Simulation summary

At the r2SCAN+SOC level, Zr<sub>5</sub>AlSb<sub>3</sub> (zirconium aluminum antimonide) [P6<sub>3</sub>/mcm] (r2SCAN structure) shows a ⟨v<sub>F</sub>⟩ of 3.34 ×10⁵ m/s.
At the r2SCAN+SOC level, LiGa intermetallic [Fd-3m] (r2SCAN structure) shows a ⟨v<sub>F</sub>⟩ of 6.70 ×10⁵ m/s.